## CdI<sub>4</sub>Pb (C2/m), freestanding sheet, 1 layer thick
HSE06+D3 results
cleaving energy: 0.12 J/m²

## Ti2RuNiSb2 (I-42d), (110) surface, 10.6 Å film
r2SCAN meta-GGA results
valence band maximum below the vacuum level: 4.30 eV

## MoPtNi2 (Pnma), Au substituting for Pt, 1 in 8
AM05 results
remark: doubtful: it includes the strain energy of another functional's geometry
energy of substitution: 1.07 eV

## TiFeO4 (I-4m2), Os substituting for Fe, 1 in 5
r2SCAN meta-GGA results
remark: doubtful
energy of substitution: -0.22 eV

## MoP (P6<sub>3</sub>/mmc), neutral native phosphorus interstitial, 36-atom supercell at +1% equibiaxial strain parallel to (0001), P-rich growth conditions
DFT (PBEsol) results
defect formation enthalpy ΔH<sub>f</sub>: 3.37 eV

## Al<sub>3</sub>As<sub>5</sub>Ga<sub>2</sub> (Cm), (010)-oriented surface, 4.0 Å thick film
HSE06 hybrid DFT results
electron affinity (EA): 3.47 eV

## CrNb<sub>3</sub> (Fm-3m), (110)-oriented surface, 9.0 Å thick film
r2SCAN meta-GGA results
surface energy γ: 2.32 J/m²

## BaPo<sub>2</sub>Sr (P4/mmm)
PET-MAD-S 1.6 (machine-learned potential) results
bulk modulus B: 32 GPa

## Co<sub>5</sub>Fe<sub>6</sub>Pd (P-3m1), iridium dopant on a cobalt site (site 3 of 3), 1 out of 15
DFT (PBEsol) results
energy of substitution: 0.26 eV

## Ta4GaGeC2 (Amm2)
r2SCAN meta-GGA results
calculated energy gap: 0.00 eV

## AlPt<sub>3</sub> (P4/mbm), tantalum dopant on a platinum site (site 3 of 3), 1 out of 24
r2SCAN+D3(BJ) results
remark: doubtful: a label or description may not fit the structure that was computed
energy of substitution: -1.13 eV

## N<sub>10</sub>Ta<sub>5</sub>V (Amm2)
r2SCAN meta-GGA results
calculated energy gap: 0.56 eV

## AgRuTi<sub>4</sub> (P4/mmm)
PET-OMAD-S (machine-learned potential) results
remark: without LO-TO splitting
maximum zone-center phonon frequency (no LO-TO splitting): 324 cm^-1

## HP2-S<sub>2</sub>Si, carbon dopant on a sulfur site (site 3 of 6), 1 out of 24
DFT (PBEsol) results
total magnetic moment per cell: 2 μ_B
maximum site-projected spin moment: 0.937 μ_B

## Ag<sub>3</sub>Te<sub>2</sub> (P-42<sub>1</sub>m), (001)-oriented surface, 10.2 Å thick film
BLYP results
N(E) within ~0.2 eV of E<sub>F</sub>: 0.651 states/eV per atom

## GaLiO<sub>2</sub> (I-42d), (110)-oriented surface, 7.9 Å thick film
HISS results
electron affinity (EA): 2.71 eV